TlSbO$_{3}$ [R-3], at the lattice parameters of BiSbO$_{3}$ by MS2 -> conduction-band effective mass 0.86 m_0
normal spinel MgIn$_{2}$S$_{4}$ by mBJ -> conduction-band effective mass 0.47 m_0